Calculated properties

TiVO3 in R32
functional: LDA+U
largest single-site spin moment (m$_{max}$): 2.243 Bohr magnetons

tetragonal gadolinium orthoniobate (001), film thickness 5.5 Å
functional: PBEsol
largest single-site spin moment (m$_{max}$): 6.834 Bohr magnetons

nickelous oxalate (NiC$_2$O$_4$) in P2$_1$/c, no. 14
functional: SCAN+rVV10
remark: not the ground state
largest single-site spin moment (m$_{max}$): 1.727 Bohr magnetons

HfZrVS$_6$ in R3, no. 146
functional: HISS
largest single-site spin moment (m$_{max}$): 1.064 Bohr magnetons

Fe$_3$Co$_2$Pt (10$\bar{1}$0) in P$\bar{3}$m1, no. 164, film thickness 3.5 Å
functional: r²SCAN
remark: doubtful: the result may have an error that comes from the set-up or the analysis
largest single-site spin moment (m$_{max}$): 3.276 Bohr magnetons

antifluorite dilithium oxide, germanium-for-oxygen substitution (GeO), substituted fraction x = 1/16
functional: PBEsol
remark: doubtful: two programs disagree under PBEsol
largest single-site spin moment (m$_{max}$): 0.431 Bohr magnetons

lead ferrotantalate (Pb$_2$FeTaO$_6$) in I4/m, no. 87, (100) face, film thickness 11.2 Å
functional: HSE06
remark: not the ground state
largest single-site spin moment (m$_{max}$): 4.048 Bohr magnetons

Mn$_6$FeGaN$_2$ in Fm$\bar{3}$m, no. 225
functional: HSE06
largest single-site spin moment (m$_{max}$): 3.491 Bohr magnetons

K$_2$TiFeO$_6$ in P4mm, no. 99, lead-for-titanium substitution (PbTi), substituted fraction x = 1/4
functional: r²SCAN
largest single-site spin moment (m$_{max}$): 2.138 Bohr magnetons

HoH$_2$O$_2$Cl in P2$_1$/m, no. 11
functional: PBEsol+U
largest single-site spin moment (m$_{max}$): 3.946 Bohr magnetons

KNbO3 in Amm2, C substituting for O (6-fold site), 1 in 18
functional: BLYP
remark: doubtful: differences from other cells or methods may come from unequal k-meshes, smearings or other settings
largest single-site spin moment (m$_{max}$): 1.382 Bohr magnetons

Rb$_4$CuSi$_2$O$_7$ in P$\bar{1}$, no. 2
functional: TASK
largest single-site spin moment (m$_{max}$): 0.580 Bohr magnetons